DFT results

r²SCAN+rVV10 run on amorphous InGaZnO4 with 6.9 OH per nm², surface Ga atom (bonded to 3 O, and to C of the adsorbate; 1.9 Å below the adsorbate-free surface's top heavy atom) beside reacted AlMe3 (split into C2H6Al (on O) and CH3 (on Ga)), coverage 0.86 per nm² (remark: one small patch, and a learned potential made the glass; the surface is metastable, as it has a lower form; other products may be lower) finished: shortest Ga–O bond length = 1.86 Å, longest Ga–O bond length = 1.91 Å, surface–adsorbate Ga–C bond length = 1.95 Å